- LiCaH3 (#221): r2SCAN density ρ 1.77 g cm⁻³, energy relative to competing phases 30 meV/atom, cohesion energy 2.69 eV/atom
- CuSe (#164): r2SCAN+rVV10 density ρ 6.05 g cm⁻³, cohesion energy 3.52 eV/atom, density of states at the Fermi energy 0.61 per eV per atom; vs experimental value: CuSe (P63/mmc): cohesive energy = 603 kJ/mol, or 3.12 eV per atom (heats of formation); CuSe (klockmannite, P63/mmc): density = 5.99 g/cm³ (natural mineral)
- HgSeSO7 (#4): HSE06+D3 cell volume per atom 15.3 Å³ per atom
- Tl2TeCl6 (#225): r2SCAN+rVV10 formation energy -1.03 eV/atom
- BaCu2 (P6/mmm), interstitial H: r2SCAN binding energy of a single interstitial H atom 0.22 eV, effective volume of one added hydrogen atom -0.7 Å^3, Δμ_tot of the cell upon incorporation of a single H atom 0.00 μ_B
- BaAg2Cl4 (#97): r2SCAN energy relative to competing phases 56 meV/atom
- CaLuPt (#63): r2SCAN+rVV10 theoretical electronic band gap 0.00 eV
- TlBaOBr (#11): r2SCAN+rVV10 density ρ 6.64 g cm⁻³, energy relative to competing phases 24 meV/atom, cohesion energy 4.16 eV/atom
- ThNi2 (P4/nmm): PBE density ρ 10.72 g cm⁻³, energy relative to competing phases 43 meV/atom, cohesion energy 5.68 eV/atom, density of states at the Fermi energy 0.51 per eV per atom
- ordered Hg0.4Cd0.6Cl2 (#166): r2SCAN+rVV10 density ρ 4.85 g cm⁻³, energy relative to competing phases 11 meV/atom, cohesion energy 2.42 eV/atom
- Ta-doped MoSe2 (10^20.6 cm⁻³) grown at 1100 °C with an anion share of 0.65: r2SCAN (remark: an upper limit) decimal logarithm of the compensation charge density in cm⁻³ 12
- BaCuSb (10-10) surface (#194): r2SCAN+rVV10 surface energy 0.77 J/m²
- BaAuSn (#44): r2SCAN theoretical electronic band gap 0.00 eV
- Y2MoN3 (#71): r2SCAN formation energy -1.38 eV/atom
- delafossite YCuO2 (#166): r2SCAN+rVV10 cell volume per atom 15.2 Å³ per atom
- Zn-doped AlSb (10^19 cm⁻³) grown at 800 °C with an anion share of 0.5: HSE (33% exact exchange) with PBEsol spin-orbit shift acceptor level above the valence band maximum 0.0337 eV